First-principles data

We ran HSE on NaScO₂ (space group R-3m, no. 166) (remark: doubtful) and found that its mh* (harmonic average over directions) is 0.972 mₑ.
We ran GGA-PBEsol on AlGa₆As₇ (space group R3m, no. 160) and found that its mh* (harmonic average over directions) is 0.087 mₑ.
We ran r²SCAN+D3(BJ) on C6H5BrN2 (space group P-1) (at 1 GPa) (remark: doubtful) and found that its mh* (harmonic average over directions) is 5.351 mₑ.
When K₂CN₂ (dipotassium cyanamide) (space group C2/m, no. 12) is calculated with LAK (remark: doubtful), the mh* (harmonic average over directions) is 3.233 mₑ.